{"compound": "Mn2Fe2CoPd2Ni", "space_group": "Fmmm", "method": "HISS", "remark": "doubtful: it includes the strain energy of another functional's geometry", "energy of mixing from Fe4CoPd2Ni and Mn4CoPd2Ni in the I4/mmm structure [meV/atom]": 59.92}